Calculated properties

At the VASP (PBEsol with hybrid band edges) level, CdTe:As ([As] = 10^17.3 cm⁻³, growth temperature 500 °C, anion share 0.1) shows a log₁₀ of the valence-band hole concentration in cm⁻³ of 16.52, an acceptor energy level of 0.0729 eV, a log₁₀ solid solubility (cm⁻³) of 17.88 and a chemical-potential supersaturation of -0.138 eV.
At the DFT code (r2SCAN) level, lithium-doped ZnTe with a dopant concentration of 10^16.3 cm⁻³, annealed at 450 °C after growth at 1000 °C, an anion share of 0.7 and a hydrogen partial pressure of 10^0 bar shows a log₁₀ of the valence-band hole concentration in cm⁻³ of 18.94, a compensating charge density (log10 of the value in cm⁻³) of 13.13, a log₁₀ solid solubility (cm⁻³) of 20.64 and a chemical-potential supersaturation of -1.31 eV.